DFT (r2SCAN) gives orthorhombic Na2AgBi (space group Cmcm) a mass density of 5.50 g/cm³, an energy relative to the most stable decomposition products of -13 meV atom⁻¹ and a cohesive energy (E_coh) of 2.19 eV/atom. r2SCAN+rVV10 predicts that monoclinic Au4HgPbP4 (space group P2_1/m) has a net magnetization of 0.00 μB per atom. DFT (r2SCAN) predicts that trigonal NiAuPbSn (space group P3m1) has a mean atomic volume of 20.6 Å^3/atom. DFT (r2SCAN) gives Ti2V2AlC3 (space group P3m1) a mass density of 4.88 g/cm³, an energy relative to the most stable decomposition products of 4 meV atom⁻¹, a cohesive energy (E_coh) of 6.42 eV/atom and a DOS at E_F of 0.32 per eV per atom. DFT-PBE gives AgSbTe2 (space group Fd-3m) a heat of formation of -0.09 eV/atom. Measurements on AgSbTe2 (Fm-3m) find a formation enthalpy of -44.5 kJ/mol (298 K, EMF). r2SCAN+U predicts that rhombohedral YCr4Ti3O12 (space group R-3) has a mass density of 5.06 g/cm³ and an energy relative to the most stable decomposition products of 47 meV atom⁻¹. DD-r2SCANH with spin-orbit coupling gives tetragonal potassium antimony hexafluoride (space group P4_2/mcm) a theoretical E_g of 12.30 eV. DFT (r2SCAN) predicts that Sc2CoAl4Si2 (space group I4/mmm) has a heat of formation of -0.58 eV/atom. DFT (r2SCAN) gives Ti2VC3 (space group I4/mmm) a mean atomic volume of 9.7 Å^3/atom. DFT (r2SCAN) gives tetragonal BeCN2 (space group I-42d) (NM calculation) a mass density of 2.16 g/cm³ and a cohesive energy (E_coh) of 5.78 eV/atom. hybrid DFT (HSE06) gives monoclinic YScCl3 (space group C2/m) a theoretical E_g of 1.02 eV. DFT-PBE predicts that tetragonal Ru3IrSi2 (space group P4/mmm) has a mean atomic volume of 13.2 Å^3/atom.